First-principles data

With HSE06 hybrid DFT, we obtain for SmB2C2 [P4/mbm] a net magnetization of 1.1 μB per atom. Calculations on Mn2CoZn [F-43m, #216] with HSE06 hybrid DFT yield a net magnetization of 2.1 μB per atom. Calculations on the (110) face of Rh4CoGa5 [P4/mmm, #123] (8.4 Å film) with HSE06 hybrid DFT yield a net magnetization of 0.1 μB per atom. Calculations on the (001) face of VIr2 [I41/amd, #141] (17.3 Å film) with v2-sregTM yield a net magnetization of 0.1 μB per atom.